DFT results

Compound  Space group  Case  Functional  Remark  Result
Ac3Ge2C12  P-3m1, trigonal  -  r2SCAN+rVV10  -  shear modulus G 56 GPa; Young's modulus E 144 GPa
HfCu6Ga6  Immm  (101) surface  RPBE  on the HfCu2Ga2 side of (101), N next to Hf, H to Cu and Hf  RPBE activation energy for NH3 dissociation from the gas phase 0.01 eV; DFT-RPBE NH3 dissociation barrier relative to the adsorbed molecule 0.93 eV; DFT-RPBE transition state energy for dissociative chemisorption of NH3 0.01 eV; DFT-RPBE energy of side-by-side NH3 dissociation products -0.94 eV